{"compound": "OH⁻ + ScO fragmentation channel in DEA to gaseous ScO(OH)", "method": "r2SCAN-D4//ωB97X-D3(BJ)", "remark": "not checked against measurements", "thermochemical threshold E_th(0 K) [eV]": 3.11}